Calculated properties

According to PBEsol on r2SCAN+rVV10 geometries, a free-standing (111) film of 2 cation layers cut from polar orthorhombic (Pca21) ZrO2 (polar axis c, with 1 × (F⁻ added on the positive face and O replaced by F on the negative face) per 46 Å² cell) (remark: not checked against measurements) has a surface energy per unit area (mean of both faces, relative to the crystal and free HF and H2O at 0 K) of 0.75 J/m2, an energy with respect to the bulk monoclinic (P21/c) phase and isolated HF and H2O molecules at 0 K of 584.6 meV per cation, an energy of the parent bulk crystal relative to the bulk monoclinic (P21/c) phase of 52.3 meV per cation, a total-energy change from the pristine slab per charge pair introduced at the surfaces, with HF as reactant and H2O as product (negative = exothermic) of -2.428 eV and a ΔE_vac (P+ surface minus P− surface) of 0.52 eV.
According to r2SCAN on r2SCAN+rVV10 geometries, a freestanding HfO2 membrane with (100) faces and 12 cation layers, derived from the tetragonal P42/nmc polymorph (indices defined for lattice constants 3.6, 3.6, 5.2 Å, nothing adsorbed) (remark: not checked against measurements; it may have no barrier to the lower form; only metastable) has a surface energy per unit area (mean of both faces) of 1.57 J/m2, an excess energy over the monoclinic bulk crystal (space group P21/c) of 448.7 meV per cation and an absolute value of the vacuum-level discontinuity across the film of 0.97 eV.